Calculated properties

cubic O3Re by DFT-PBE (remark: doubtful) => DOS within ~0.4 eV of EF 0.249 states/eV per atom
BaIn4Si3 [P4/mmm], substitutional Ge on the Si site (8-fold site), 8.33% Ge doping by DFT-PBE => DOS within ~0.4 eV of EF 0.489 states/eV per atom
CsO6Os2 [I41/amd] by SCAN (remark: doubtful: the average over energy may be far from the value at the Fermi level itself, and can even change the other way) => DOS within ~0.4 eV of EF 0.588 states/eV per atom
delta′-NNb [P63/mmc], neutral N self-interstitial, 36 atoms per supercell by DFT-PBE => DOS within ~0.4 eV of EF 0.243 states/eV per atom
Ca2Y2CAs2 [P-6m2] by DFT (LDA) => DOS within ~0.4 eV of EF 0.186 states/eV per atom
HfSe8Ta2Zr [P2/m], substitutional As on the Se site (next to 2 Hf and 1 Ta), 12.5% As doping by DFT-r2SCAN => DOS within ~0.4 eV of EF 0.302 states/eV per atom
Co3Fe2Ni3Pd [P31m] by DFT-PBEsol (remark: doubtful) => DOS within ~0.4 eV of EF 1.107 states/eV per atom
PtRu3 [Imm2], neutral antisite Ru on the Pt sublattice, 36 atoms per supercell by rev-vdW-DF2 => DOS within ~0.4 eV of EF 1.079 states/eV per atom